DFT results

r2SCAN run on Ba2ScAuO6 (Fm-3m) (remark: doubtful) finished: mean electron effective mass = 0.55 electron masses